PET-OMat-S (machine-learned potential) gives Ba2IrNiO6 (space group Fm-3m, cubic) a V/N of 13.6 A^3/atom.
r²SCAN gives HfZrTi4 (space group Immm, orthorhombic) a V/N of 19.1 A^3/atom.
r2SCAN+D3(BJ)-ATM predicts that InGaAs2 (space group R3m, rhombohedral) has a V/N of 25.3 A^3/atom.
PET-MAD-S 1.6 (machine-learned potential) predicts that YGaF6 (space group R-3, rhombohedral) has a V/N of 14.6 A^3/atom.
HSE06 gives SrCaGe2 (space group Amm2, orthorhombic) a V/N of 27.0 A^3/atom.
PBEsol predicts that Sc2S2Te (space group Immm, orthorhombic) (under biaxial strain of +4.5% in the (100) plane) has a V/N of 25.7 A^3/atom.
r²SCAN predicts that Li2Lu2STe3 (space group C2, monoclinic) has a V/N of 32.6 A^3/atom.
PBEsol gives MoRu2RhAl2 (space group P4mm) a V/N of 13.5 A^3/atom.